At the PET-OMAD-S (machine-learned potential) level, WMo7N8 (P2/m) shows a ΔEf of -0.58 eV per atom.
According to GGA-PBEsol, a sheet of Cd3I8Mg (remark: doubtful: it includes the strain energy of another functional's geometry) has a mixing energy relative to isostructural CdI2 and MgI2 sheets of 1.883 meV atom⁻¹.
At the GGA-PBE level, a neutral vacancy on the Hf sublattice in rock salt hafnium(III) nitride (32-atom cell) shows a mean radial displacement of the defect's first coordination shell (positive outward) of 0.057 Å and a greatest distance moved by any host atom of 0.057 Å.
At the GGA-PBE level, Cd substituting for Zn in chalcopyrite zinc germanium diarsenide (I-42d, tetragonal) (1 in 8) shows a substitution energy E_sub of 0.39 eV.